{"compound": "Bi2Mn2O3Se2", "space_group": "I4/mmm", "system": "+1% strain applied along the [100] axis", "method": "PET-OMat-S (machine-learned potential)", "remark": "not the ground state", "strain energy [meV atom⁻¹]": 0.511, "uniaxial stress σ (positive in tension) [GPa]": 0.902}
{"compound": "Si3C2Ge", "space_group": "I-4m2", "system": "-1.5% biaxial strain in the (001) plane", "method": "DFT-PBEsol", "remark": "doubtful", "strain energy [meV atom⁻¹]": 5.209}